Calculated properties

We ran ωB97M-V/SMD//B3LYP-D4 on the intermediate in the aqueous cleavage of the Si-Cl bond of SiCl3-Cl by OH⁻ (3 further explicit waters, etchant at 1 mol/L, associative path; at this point: adduct) and found that its Si(central)–Cl(leaving) Wiberg index is 0.60, its IAO partial charge of the central Si is 1.31 e, its IAO charge on the leaving Cl is -0.53 e and its Wiberg bond index of the newly formed Si–O bond is 0.75. We ran ωB97M-V//ωB97X-D3(BJ) on gaseous Sn(OtBu) (name: (tert-butoxo)tin) and found that its Sn 5p character of the vertically ionized orbital is 91 % and its r_rms of the orbital vacated on vertical ionisation is 1.9 angstrom. We ran harmonic transition-state theory on RPBE//rev-vdW-DF2 on the elementary step cyclo[CH(SiH₂)CHCHCHCH]_ads → Cp_ads + SiH₂_ads at the silicon-terminated Mo₃Si(110) surface and found that its lg(k_fwd/s⁻¹) at 200 °C is 11.3, its lg(k_fwd/s⁻¹) at 300 °C is 11.7, its lg(k_fwd/s⁻¹) at 400 °C is 12.0 and its log10(k_rev/s⁻¹) at 300 °C, per site at unit coverages is 9.5. We ran DFT-r2SCAN on a Zn atom (neighbours O at 1.90, 1.96, 1.99 and 2.02 Å; nearest metal Zn at 2.83 Å) in amorphous In-Ga-Zn oxide (In:Ga:Zn = 2:1:3) (defect-free, quenched sample 2) (remark: not checked against measurements; a learned potential made the glass) and found that its Zn 1s binding energy shift in the initial-state approximation, relative to the Zn mean in the pristine film is 0.12 eV.